First-principles data

Q: What does LDA give for a neutral oxygen interstitial defect in MnS [No. 119] (32-atom cell)?
A: The net spin magnetization integrated over the cell is 0.000 μB and the largest local magnetic moment (spin contribution) is 4.376 μB.

Q: What does LDA give for phosphorus on the sulfur site (site 1 of 5) in Zn6S5Se [No. 8] (1 in 10) (remark: doubtful)?
A: The net spin magnetization integrated over the cell is 0.000 μB and the largest local magnetic moment (spin contribution) is 0.000 μB.

Q: What does mBJ give for Bi substituting for Sn in SrSnN2 [P4/nmm] (1 in 8) (remark: doubtful)?
A: The net spin magnetization integrated over the cell is 0.252 μB and the largest local magnetic moment (spin contribution) is 0.069 μB.

Task: estimate the LDA result for tellurium on the chlorine site in wurtzite LiCl (1 in 24).
Answer: net spin magnetization integrated over the cell 0.998 μB and largest local magnetic moment (spin contribution) 0.410 μB